Simulation summary

rev-vdW-DF2 gives an ordered monolayer of the amine C4H11N (R-NH2 → RNH2*, R = butyl) on unmodified TiC (100) surface (packing density 4.29 molecules/nm², 2 per supercell) (remark: this kind of calculation missed its lab check; such tilts were far too large) an avg. tail tilt vs. surface normal of 47.5 °.

rev-vdW-DF2 predicts that SiHI2 adsorbed on Ni/Si-terminated NiSi(111) precovered with 1.7 CH2CHCH2 per nm² (1.16 nm² cell) (remark: an adsorbed state may be short-lived) has a nearest surface Ni distance from adsorbate Si of 2.24 Å, a nearest-neighbour distance from adsorbate Si to surface Si of 2.92 Å, a nearest surface Si distance from adsorbate I of 3.13 Å, a longest intra-adsorbate I-Si bond length of 2.62 Å and a r(Si–H) within the adsorbate of 1.50 Å.